First-principles data

Task: estimate the r2SCAN+rVV10 result for Ir2AsO5 in P-1.
Answer: ΔHf -0.93 eV per atom

Q: What does r2SCAN+U give for FeInNiO₄ in R3m, no. 160?
A: The ΔHf is -1.54 eV per atom.

Task: estimate the r2SCAN+U result for Ni₃O₅Zr in Cmcm, no. 63.
Answer: maximum atomic magnetic moment μ_max 1.67 μ_B, saturation magnetisation μ_0M_s 0.00 T and energy change from FM to the most stable non-FM ordering -65 meV per magnetic atom

Task: estimate the r²SCAN result for AlSeF7 in P1.
Answer: bulk elastic modulus 16 GPa

Q: What does r²SCAN give for Mg2MnRuN4 in Imma?
A: The ΔHf is -0.55 eV per atom.

Task: estimate the r²SCAN result for MnTa₇Ti₄ in P4/mmm, no. 123.
Answer: bulk elastic modulus 150 GPa

Task: estimate the r2SCAN+U fit to orders, Monte Carlo result for Ac₄Mn₃NiO₁₂ in P4/mnc, no. 128.
Answer: TC (energy-mapping method) 709 K

Task: estimate the r2SCAN+rVV10 result for NbCo2As3 in Pnma.
Answer: maximum atomic magnetic moment μ_max 0.72 μ_B, saturation magnetisation μ_0M_s 0.00 T, magnitude of the spin polarization at the Fermi level 0.00 % and energy change from FM to the most stable non-FM ordering -6 meV per magnetic atom